{"formula": "FePt2Sb", "sg": "I4/mmm", "case": "on the lattice of FeRh2Sb", "xc": "HSE12s", "average DOS within approximately ±0.2 eV of the Fermi level [states/eV per atom]": 0.311, "spin polarization ratio near the Fermi energy [%]": 3.23, "largest atomic spin magnetic moment [μ_B]": 3.556}
{"formula": "Al5N2PAs2", "sg": "R3m", "xc": "HSE03", "average DOS within approximately ±0.2 eV of the Fermi level [states/eV per atom]": 0.031}
{"formula": "Zr4Ge2CN", "sg": "P-3m1", "case": "on the lattice of Zr4Sn2CN", "xc": "OFR2", "average DOS within approximately ±0.2 eV of the Fermi level [states/eV per atom]": 0.396}
{"formula": "CuInSn", "sg": "R-3m, #166", "xc": "DFT (PBEsol)", "average DOS within approximately ±0.2 eV of the Fermi level [states/eV per atom]": 0.378, "unscreened plasma energy averaged over polarisation directions [eV]": 7.419, "intraband plasma energy for polarisation parallel to the basal plane [eV]": 7.344, "Drude plasma energy ħω_p along the c axis [eV]": 7.568, "directionally averaged resistivity–mean free path product [10⁻¹⁶ Ω m²]": 10.31, "ρλ perpendicular to the c-axis [10⁻¹⁶ Ω m²]": 10.30}
{"formula": "Y2PtPdP2", "sg": "P-6m2", "xc": "hybrid DFT (HSE06)", "average DOS within approximately ±0.2 eV of the Fermi level [states/eV per atom]": 0.308}
{"formula": "Ru3Zn", "sg": "P4/mmm, #123", "xc": "DFT (PBEsol)", "average DOS within approximately ±0.2 eV of the Fermi level [states/eV per atom]": 1.117, "average Fermi velocity [10⁵ m/s]": 3.881, "Voigt–Reuss–Hill shear modulus [GPa]": 120.4, "polycrystalline Young's modulus (Hill) [GPa]": 312.2, "elastic constant C11 [GPa]": 467.0, "elastic constant C12 [GPa]": 122.5}
{"formula": "HfTaN", "sg": "P3m1", "xc": "WC", "average DOS within approximately ±0.2 eV of the Fermi level [states/eV per atom]": 0.228, "average Fermi velocity [10⁵ m/s]": 4.551}
{"formula": "Ta2HfSiC4", "sg": "P3m1", "xc": "DFT (PBEsol)", "average DOS within approximately ±0.2 eV of the Fermi level [states/eV per atom]": 0.351, "Voigt–Reuss–Hill shear modulus [GPa]": 61.23, "polycrystalline Young's modulus (Hill) [GPa]": 166.7, "elastic constant C11 [GPa]": 316.2, "elastic constant C12 [GPa]": 129.3, "elastic constant C13 [GPa]": 137.9}
{"formula": "Ti2VAg", "sg": "P42/mmc, #131", "xc": "WC", "average DOS within approximately ±0.2 eV of the Fermi level [states/eV per atom]": 0.950}
{"formula": "L12 TaRh3", "case": "-1.2% uniaxial strain along [001]", "xc": "DFT (r2SCAN)", "average DOS within approximately ±0.2 eV of the Fermi level [states/eV per atom]": 0.485, "average Fermi velocity [10⁵ m/s]": 5.622, "elastic strain energy [meV per atom]": 2.166, "σ_uniaxial (tensile > 0) [GPa]": -4.012}
{"formula": "MgIrZn2", "sg": "I4/mmm, #139", "xc": "optB86b-vdW", "average DOS within approximately ±0.2 eV of the Fermi level [states/eV per atom]": 0.356, "average Fermi velocity [10⁵ m/s]": 6.888}
{"formula": "NbWSSe3", "sg": "P3m1, #156", "xc": "GFN1-xTB (tight binding)", "remark": "doubtful: it relaxed to a cell whose proportions differ from the given one's by over 8%", "average DOS within approximately ±0.2 eV of the Fermi level [states/eV per atom]": 0.809}
{"formula": "L12 Pt3In", "case": "+1.2% uniaxial strain along [001]", "xc": "DFT-LDA", "average DOS within approximately ±0.2 eV of the Fermi level [states/eV per atom]": 0.743, "average Fermi velocity [10⁵ m/s]": 4.011, "elastic strain energy [meV per atom]": 1.175, "σ_uniaxial (tensile > 0) [GPa]": 1.897}
{"formula": "Ti3Te", "sg": "Pm-3n, #223", "xc": "DFT-LDA", "average DOS within approximately ±0.2 eV of the Fermi level [states/eV per atom]": 1.477}
{"formula": "TaNi2Si2", "sg": "I4/mmm, #139", "case": "at 10 GPa", "xc": "SCAN", "average DOS within approximately ±0.2 eV of the Fermi level [states/eV per atom]": 0.478}
{"formula": "LuScSe2", "sg": "P4/mmm, #123", "xc": "MS-B86bl", "remark": "doubtful: the cell isn't fully relaxed", "average DOS within approximately ±0.2 eV of the Fermi level [states/eV per atom]": 0.545, "average Fermi velocity [10⁵ m/s]": 6.890}
{"formula": "Nb2ZnC", "sg": "P63/mmc, #194", "case": "-1% biaxial strain in the (10-10) plane", "xc": "r2SCAN+rVV10", "average DOS within approximately ±0.2 eV of the Fermi level [states/eV per atom]": 0.328, "elastic strain energy [meV per atom]": 2.749, "average in-plane stress (tensile positive) [GPa]": -3.128}
{"formula": "NiAu", "sg": "P4/nmm", "case": "at 6 GPa", "xc": "WC", "average DOS within approximately ±0.2 eV of the Fermi level [states/eV per atom]": 1.026, "average Fermi velocity [10⁵ m/s]": 2.406, "spin polarization ratio near the Fermi energy [%]": -60.25, "largest atomic spin magnetic moment [μ_B]": 0.491}
{"formula": "Pd7Al", "sg": "Fm-3m, #225", "case": "on the lattice of Ag7Al", "xc": "hybrid DFT (HSE06)", "average DOS within approximately ±0.2 eV of the Fermi level [states/eV per atom]": 1.085}
{"formula": "La3ZnAl3Si2", "sg": "P-62m", "xc": "PBEsol+SOC", "average DOS within approximately ±0.2 eV of the Fermi level [states/eV per atom]": 0.392}
{"formula": "La2Pt2Al", "sg": "Immm, #71", "xc": "DFT (r2SCAN)", "average DOS within approximately ±0.2 eV of the Fermi level [states/eV per atom]": 0.695}
{"formula": "WAgNi4", "sg": "F-43m, #216", "xc": "HISS", "average DOS within approximately ±0.2 eV of the Fermi level [states/eV per atom]": 0.613}
{"formula": "LuZrN2", "sg": "R-3m, #166", "xc": "DFT (PBEsol)", "average DOS within approximately ±0.2 eV of the Fermi level [states/eV per atom]": 0.232, "average Fermi velocity [10⁵ m/s]": 8.403, "Voigt–Reuss–Hill shear modulus [GPa]": 170.4, "polycrystalline Young's modulus (Hill) [GPa]": 409.8, "elastic constant C11 [GPa]": 453.9, "elastic constant C12 [GPa]": 110.6}
{"formula": "Y3Au2Ga", "sg": "P4/mmm, #123", "case": "-0.75% uniaxial strain along [100]", "xc": "hybrid DFT (HSE06)", "average DOS within approximately ±0.2 eV of the Fermi level [states/eV per atom]": 0.435, "elastic strain energy [meV per atom]": 0.236, "σ_uniaxial (tensile > 0) [GPa]": -0.645}
{"formula": "Ta3AlC", "sg": "Cmcm", "case": "on the lattice of Ta3GaC", "xc": "OFR2", "average DOS within approximately ±0.2 eV of the Fermi level [states/eV per atom]": 0.383}
{"formula": "Pt3Au2Cu", "sg": "P-3m1, #164", "xc": "OFR2", "average DOS within approximately ±0.2 eV of the Fermi level [states/eV per atom]": 0.547}
{"formula": "InNi2Sn", "sg": "P4/mmm, #123", "xc": "DFT (r2SCAN)", "average DOS within approximately ±0.2 eV of the Fermi level [states/eV per atom]": 0.320, "average Fermi velocity [10⁵ m/s]": 7.633, "unscreened plasma energy averaged over polarisation directions [eV]": 6.079, "intraband plasma energy for polarisation parallel to the basal plane [eV]": 5.944, "Drude plasma energy ħω_p along the c axis [eV]": 6.340, "directionally averaged resistivity–mean free path product [10⁻¹⁶ Ω m²]": 11.63}
{"formula": "NiAuCd2", "sg": "R3m, #160", "xc": "HISS", "average DOS within approximately ±0.2 eV of the Fermi level [states/eV per atom]": 0.310, "average Fermi velocity [10⁵ m/s]": 9.485}
{"formula": "V5Ni", "sg": "P2/m, #10", "case": "+0.5% biaxial strain in the (001) plane", "xc": "optB86b-vdW", "average DOS within approximately ±0.2 eV of the Fermi level [states/eV per atom]": 1.261}
{"formula": "In2Al3N3P2", "sg": "R3m, #160", "case": "on the lattice of Ga2Al3N3P2", "xc": "optPBE-vdW", "average DOS within approximately ±0.2 eV of the Fermi level [states/eV per atom]": 0.115}
{"formula": "Y2TiNbGe2", "sg": "P-4m2, #115", "xc": "HISS", "average DOS within approximately ±0.2 eV of the Fermi level [states/eV per atom]": 0.270, "spin polarization ratio near the Fermi energy [%]": 80.71, "largest atomic spin magnetic moment [μ_B]": 0.500}
{"formula": "Y2AuPd", "sg": "Fm-3m, #225", "xc": "optB88-vdW", "average DOS within approximately ±0.2 eV of the Fermi level [states/eV per atom]": 0.710, "average Fermi velocity [10⁵ m/s]": 5.351}